First-principles data

Ba2SeTe (space group R-3m), Sb replacing Te (Sb(Te)), 1 in 7 by r²SCAN → lattice constant a 4.832 Å, lattice constant c 23.94 Å, mean distance from the doped site to its 6 nearest neighbours 3.519 Å, change in volume per atom 0.242 %
YC2 (space group C2/m), neutral C monovacancy (V(C)) (next to 1 C), 24-atom cell by r²SCAN → density of states within about 0.4 eV of the Fermi level 0.165 states/eV per atom
HPN2 (space group P212121), (100) surface, 9.3 Å film by HSE06 (remark: doubtful: it includes the strain energy of another functional's geometry) → surface energy 2.18 J/m2
RuCo4Ni3 (space group Pmm2), (110) surface, 4.1 Å film by r²SCAN → net moment 1.52 μB/atom
In2Al6SnSb7 (space group Imm2), far pair by r2SCAN+SOC (remark: doubtful: it includes the strain energy of another functional's geometry) → interaction energy of the pair (negative for attraction) -0.150 eV
MgGa2Te4 (space group I-4), Cd replacing Mg (Cd(Mg)), 1 in 5 by PBEsol → substitution energy 0.78 eV
La2Au2Ga (space group P4/mbm), Lu replacing La (Lu(La)), 1 in 12 by r²SCAN → lattice constant a 8.007 Å, lattice constant c 3.972 Å, mean distance from the doped site to its 10 nearest neighbours 3.156 Å, change in volume per atom -1.418 %
majindeite (Mg2Mo3O8), Zn replacing Mo (Zn(Mo)), 1 in 6 by PBEsol (remark: doubtful: a label or description may not fit the structure that was computed) → density of states within about 0.4 eV of the Fermi level 0.106 states/eV per atom
Y2PtAs2 (space group P63mc) by PBEsol → bulk modulus 94 GPa
ScZr12Zn3 (space group P4/mmm), W substituting for Zr (site 3 of 5), 1 in 24 by r²SCAN → density of states within about 0.4 eV of the Fermi level 1.026 states/eV per atom
delta-Pd2Al3 (space group P-3m1), Pb substituting for Pd, 8.33% Pb by HSE06 → density of states within about 0.4 eV of the Fermi level 0.168 states/eV per atom
NaLi2Nb3Rh3In3 (space group Imm2) by PBEsol → transverse speed of sound in a polycrystal 2.799 km/s, elastic Debye temperature 370.6 K
Ge2C (space group I41/amd), (110) surface, 7.4 Å film by r²SCAN → calculated band gap 0.00 eV
D022 VAl3 (space group I4/mmm), Ti substituting for Al (site 2 of 2), 1 in 27 by HSE06 → substitution energy 0.66 eV
Ca3Rh (space group Pnma), (100) surface, 7.6 Å film by TM (remark: doubtful) → density of states within about 0.2 eV of the Fermi level 0.720 states/eV per atom
InAl2GaBP5 (space group Cm) by r²SCAN (remark: doubtful: it includes the strain energy of another functional's geometry) → energy of mixing from InGa3BP5 and InAl3BP5 in the R3m structure 2.807 meV/atom